a mean-field microkinetic model on r²SCAN+rVV10//rev-vdW-DF2 (worse than guessing on published processes) gives thermal ALD of Ir on Ir(111) from Ir(CH2CHCH2)3, then O2 (doses: 10 Pa for 2 s then 100 Pa for 10 s, with 5 s purges) (remark: this model missed its lab check; the precursor already loosens a ligand as it lands; the model has no sink for the precursor's carbon, so any that stays limits growth; no growth of Ir, with solid C favoured; that may be false, as this functional puts deposition too far uphill; not yet steady) a net GPC (Ir, 100 °C) of 0.069 atoms/nm².